DFT results

formula & symmetry & method & mean ε2 over 800–2500 nm (interband only, no Drude term) \\
\hline
PrRuSi & P4/nmm, tetragonal & r2SCAN meta-GGA & 21 \\
La5RuPb3 & P63/mcm, hexagonal & r2SCAN meta-GGA & 31 \\
RhBi3Te & P21/m, monoclinic & r2SCAN+rVV10 & 27 \\
La3RhIn5 & P-62m, hexagonal & r2SCAN meta-GGA & 29 \\
YRh3As & I4mm, tetragonal & r2SCAN meta-GGA & 46 \\
Pd2RhS2 & Ibam, orthorhombic & r2SCAN meta-GGA & 29 \\
Ca2PtSn3 & Cm, monoclinic & r2SCAN meta-GGA & 31 \\
Hf5ZnSn3 & P63/mcm & r2SCAN meta-GGA & 27 \\
TiTaMo4 & Cmmm, orthorhombic & r2SCAN meta-GGA & 40 \\
V4WFe5 & P4/mmm, tetragonal & r2SCAN meta-GGA & 36 \\
Y3Mg3PdSi2 & P-62m, hexagonal & r2SCAN meta-GGA & 24 \\
Ti5NbRu4 & P4/mmm, tetragonal & r2SCAN meta-GGA & 33 \\
ScPd4Sb & C2/m, monoclinic & r2SCAN meta-GGA & 24 \\
Zr5C3N2 & R-3m, rhombohedral & r2SCAN meta-GGA & 8.9 \\
ScHf2As3 & C2/m, monoclinic & r2SCAN meta-GGA & 18 \\
TiNi2Cu & Pmmn & r2SCAN meta-GGA & 34 \\
URh5Zn2 & I4/mmm, tetragonal & r2SCAN meta-GGA & 48 \\
Ti3Ru & Immm & r2SCAN meta-GGA & 34 \\
Sr2Zn4AlSn3 & P-4m2, tetragonal & r2SCAN meta-GGA & 16 \\
VRu2Rh & P4/mmm, tetragonal & r2SCAN meta-GGA & 65 \\
NiRuAl2 & P4/mmm & r2SCAN meta-GGA & 18 \\
CaLaAuSi3 & Fmmm & r2SCAN meta-GGA & 15 \\
NiAuZn & Cm, monoclinic & r2SCAN meta-GGA & 32 \\
Zr4AlSi & P4/mcc, tetragonal & r2SCAN meta-GGA & 33 \\